Computed values

Q: What does HSEsol give for Rb2AuAs (Cmcm, No. 63)?
A: The calculated least direct gap is 1.47 eV, the density is 5.74 g/cm³ and the energy above competing phases is -46 meV/atom.

Task: estimate the r2SCAN+U result for KV2F6 (P4/mmm, No. 123).
Answer: largest atomic moment 1.86 μB, magnetisation 0.00 T and lead of parallel spins over the best other order -9 meV per magnetic atom